amorphous InGaZnO4 of low density (5.53 g/cm³), Ga atom (bonded to 4 O; 3.43 Å from the defect) at interstitial H (charge -1; as H on metal; nearest metals Ga at 1.5 Å, Ga at 2.5 Å, Zn at 2.8 Å, Ga at 3.3 Å and Ga at 3.4 Å) by r2SCAN meta-GGA (remark: such values missed their lab check; a learned potential made the glass; usually not the lowest form at this charge; includes a lasting rearrangement of the glass) -> quadrupole interaction constant C_Q of the ⁷¹Ga nucleus 15.7 MHz, quadrupole asymmetry parameter η 0.66